Computed values

HSE03 predicts that Ca3AlO [Pm-3m] (remark: without LO-TO splitting) has a top zone-centre optical mode of 281 cm⁻¹.
PBEsol gives Mg3Sc3Rh2 [P-62m] a formation energy from the elements of -0.46 eV per atom.